Calculated properties

At the r2SCAN+SOC level, AlTa₆Ti₈ (R3̄) (remark: doubtful: it includes the strain energy of another functional's geometry) shows an enthalpy of formation of 0.0 eV atom⁻¹.